Crystal, Symmetry, Theory, Remark, Result
GaSn3As5, P1, r²SCAN+rVV10, -, calculated smallest direct gap 0.72 eV
Li2BeF4 (FLiBe), #62, r²SCAN+rVV10, -, bulk modulus B0 60 GPa
KLaTaMoO6, P1, r2SCAN meta-GGA, -, density ρ 7.05 g/cm³; decomposition energy (negative if stable) 68 meV atom⁻¹; crystal binding energy relative to isolated atoms 6.39 eV/atom
CoPd5Bi4Se4, #5, r2SCAN meta-GGA, -, density ρ 9.42 g/cm³; decomposition energy (negative if stable) 47 meV atom⁻¹; crystal binding energy relative to isolated atoms 3.49 eV/atom; density of states at the Fermi energy 0.28 per eV per atom
Cu2PtRuO5, #10, r2SCAN meta-GGA, -, largest atomic magnetic moment 0.39 μ_B; Js 0.00 T; absolute DOS spin polarization at EF 0.00 %; ferromagnetic stabilization energy relative to the lowest competing magnetic order -8 meV per magnetic atom
PdPt2Au, #65, r2SCAN meta-GGA, -, volume 15.7 Å^3/atom
Co4Rh, #87, r2SCAN meta-GGA, -, density ρ 9.66 g/cm³; decomposition energy (negative if stable) 25 meV atom⁻¹; crystal binding energy relative to isolated atoms 4.86 eV/atom; density of states at the Fermi energy 0.75 per eV per atom
Na2GeIrO6, #14, r2SCAN meta-GGA, -, net spin moment 0.00 μB/atom
CuHfO3, P63mc, r²SCAN+U, -, modulus of rigidity (G) 48 GPa; elastic modulus 132 GPa
Fe2CrRuO6, #146, r²SCAN+U, without spin-orbit coupling, calculated energy gap 0.24 eV
AgNi3Fe2O4(BO3)2, #55, r²SCAN+U, -, E_form -1.65 eV/atom
ScSbF6, #1, r²SCAN+rVV10, -, net spin moment 0.00 μB/atom